DFT results

PBEsol gives FePdP (P4/nmm) a bulk modulus B0 of 208 GPa.
PET-OMat-S (machine-learned potential) gives Sc6SnGeS4 (C2/m) a bulk modulus B0 of 85 GPa.
PBEsol predicts that Pb2RuBiO6 (P21/c) (remark: not the ground state) has a bulk modulus B0 of 115 GPa.
PBEsol predicts that BaCa2Mg (P4/mmm, #123) has a bulk modulus B0 of 16 GPa.
LDA gives lithium phosphate (Li3PO4) (I-42m, #121) a bulk modulus B0 of 83 GPa.
PET-OMAD-S (machine-learned potential) predicts that Sc4AsTe2Se2 (C2/m) has a bulk modulus B0 of 56 GPa.
PET-MAD-S 1.6 (machine-learned potential) predicts that YAu4Zn3 (R-3m, #166) has a bulk modulus B0 of 98 GPa.
PBEsol gives HfTeH2 (R3m, #160) a bulk modulus B0 of 99 GPa.
PBEsol predicts that PdAgF4 (C2/m) has a bulk modulus B0 of 68 GPa.
PBEsol gives Pd2P (Cmc21) a bulk modulus B0 of 166 GPa.
PBEsol gives Fe2Co3PdPt (Cm, #8) a bulk modulus B0 of 223 GPa.
PBEsol gives TiTa2NbC4 (I-4m2, #119) a bulk modulus B0 of 321 GPa.